DFT results

formula	space group	case	theory	remark	surface energy [J/m2]	experiment
wurtzite indium antimonide(101̄0)	P6₃mc	8.0 Å film	PBEsol	-	0.37	-
h-magnesium oxide(101̄0)	P6₃/mmc	18.3 Å film	MACE-MPA-0 (machine-learned potential)	-	1.02	MgO (Fm-3m): surface energy = 1.2 J/m² (298 K)
NaTl-type LiZn(111)	-	17.8 Å film	PBE	-	0.68	-
rock-salt PbSe	Fm-3m	(110) surface, 8.6 Å film	r²SCAN	-	0.30	-
TiVWN₃(010)	Amm2	4.3 Å film	PBE	-	2.82	-
NaCl-type magnesium selenide(001)	-	10.9 Å film	SCAN	doubtful: it includes the strain energy of another functional's geometry	0.40	-
YTi2Ga4	I4/mmm	(101) surface, 12.5 Å film	LDA	-	1.62	-
hexagonal gadolinium oxide(0001)	-	6.0 Å film	MACE-MPA-0 (machine-learned potential)	-	0.79	-
Ru5Ni	Pmn21	(100) surface, 8.1 Å film	PET-OMat-S (machine-learned potential)	-	2.95	-
PtPdTe₄(010)	P2₁/c	13.5 Å film	PBEsol	-	0.40	-
IrCoGeSi(100)	P2₁	9.4 Å film	PET-MAD-S 1.6 (machine-learned potential)	-	1.28	-
MgZn3O4	R-3m	(11-20) surface, 7.6 Å film	PET-OMAD-S (machine-learned potential)	-	1.75	-
AgIn	P-6m2	(11-20) surface, 9.5 Å film	PET-MAD-S 1.6 (machine-learned potential)	-	0.52	-
CoNiAl₂(110)	P4/mmm	8.2 Å film	MACE-MPA-0 (machine-learned potential)	-	1.79	-
SnGeO4	I41md	(110) surface, 4.7 Å film	PBE	-	0.82	-
Mo2Fe	Fmmm	(001) surface, 12.9 Å film	PET-OMat-S (machine-learned potential)	-	2.88	-